Calculated properties

r²SCAN predicts that Sr2CoGa3 (P63/mmc) has a D(E_F) of 0.47 per eV per atom.